DFT results

| formula | symmetry | case | functional | remark | result |
|---|---|---|---|---|---|
| trigonal ordered AlP0.5As0.5 | P3m1, No. 156 | neutral P monovacancy (site 2 of 4), 64-atom cell, from the pure elements | r2SCAN | - | formation enthalpy 4.57 eV |
| rhombohedral Y3Zr3TaN8 | R-3m, No. 166 | substitutional Nb on the Zr site, 1 in 12 | PBEsol | - | DOS within ~0.4 eV of EF 0.172 states/eV per atom |
| orthorhombic V2WGe6 | C222, No. 21 | - | HSE06 | - | calculated Eg 0.00 eV |
| LiYbPb | P-6m2 | (11-20) surface, 7.3 Å film | HSE06 | - | work function Φ 3.64 eV |
| orthorhombic Rb2VAs2 | Ibam, No. 72 | substitutional Bi on the vanadium site, 1 in 6 | GAM | doubtful: it includes the strain energy of another functional's geometry | energy of substitution 0.45 eV |
| rhombohedral Ta3C2 | R-3m, No. 166 | substitutional Sc on the Ta site (6-fold site), 1 in 21 | HSE06 | - | energy of substitution -0.65 eV |
| Sr2CrNbO6 | C2/m | neutral O interstitial, 30-atom cell | r2SCAN | not the ground state | total spin magnetic moment of the cell 9 μB; maximum spin magnetic moment on a single atom 2.471 μB |
| monoclinic ZrCl2Br2 | P2/c, No. 13 | - | rev-vdW-DF2 | - | arithmetic mean of the Voigt and Reuss shear moduli 4.99 GPa; E_Hill 13.18 GPa; isotropic Poisson ratio (VRH) 0.321 |
| HfNbCSn | P-3m1 | (11-20) surface, 8.2 Å film | MACE-MPA-0 (machine-learned potential) | - | specific surface energy 1.89 J/m2 |
| monoclinic BaRhPdBi2 | P2_1/m, No. 11 | - | HSE06 | - | DOS within ~0.2 eV of EF 0.495 states/eV per atom |
| orthorhombic FeCo2B | Pna2_1, No. 33 | - | r2SCAN | - | volume per atom 9.5 Å³ per atom |
| monoclinic ordered LaP0.8Sb0.2 | C2/m, No. 12 | neutral La monovacancy (next to 5 P and 1 Sb), 30-atom cell | r2SCAN+SOC | - | DOS within ~0.4 eV of EF 0.462 states/eV per atom |
| Ni4Al | - | (001) slab, about 7 Å thick, with Ga for the outermost Al | HSE06 | doubtful: the cells may be in different spin or electronic states, so their differences needn't come from the stated change | work function Φ 4.46 eV |
| SrGa2Al6 | P4/mmm | neutral Al vacancy (site 3 of 3), 36-atom cell, from the pure elements | r2SCAN | doubtful | formation enthalpy 0.80 eV |
| orthorhombic ordered Cd0.25Hg0.25Zn0.5Te | Amm2, No. 38 | neutral Te monovacancy (next to 1 Cd, 1 Hg and 2 Zn), 32-atom cell, from the pure elements | HSE06 | doubtful: it includes the strain energy of another functional's geometry | formation enthalpy 2.08 eV |
| BaSr2Pd2Cd2 | C2/c | - | r2SCAN | - | mean Ba–neighbor distance (7 nearest neighbors) 3.368 angstrom; mean Sr–neighbor distance (7 nearest neighbors) 3.404 angstrom |
| orthorhombic AgAl3 | Pmmn, No. 59 | (010) surface plane, 4.0 Å film | r2SCAN | doubtful | DOS within ~0.2 eV of EF 0.502 states/eV per atom |
| monoclinic Pb4SnSe2Te3 | Cm, No. 8 | (010) surface plane, 6.7 Å film | HSE06 | - | calculated Eg 0.88 eV |
| rhombohedral ordered Mg0.5Cd0.5Se | R-3m, No. 166 | (11-20) surface plane, 3.9 Å film | LAK | - | ionization potential 5.66 eV |
| orthorhombic NiAl3 (nickel trialuminide) | Pmmm, No. 47 | - | r2SCAN | - | DOS within ~0.4 eV of EF 0.393 states/eV per atom |
| RuIrCuAl | P4mm | - | HSE06 | - | DOS within ~0.2 eV of EF 0.552 states/eV per atom; mean Fermi velocity ⟨vF⟩ 3.769 10⁵ m/s |
| tetragonal V2CoNi2Si4 | I4mm, No. 107 | (100) surface plane, 5.7 Å film | r2SCAN | - | specific surface energy 1.80 J/m2 |
| monoclinic La2Ni | C2/m, No. 12 | (110) surface plane, 7.0 Å film | PBEsol | doubtful: the cells may differ in a second way, such as a distortion that only some of them made, so their differences needn't come from the stated change | work function Φ 2.63 eV |
| monoclinic HfNbCrN3 | C2/m, No. 12 | - | HSE06 | not the ground state | calculated Eg 0.00 eV |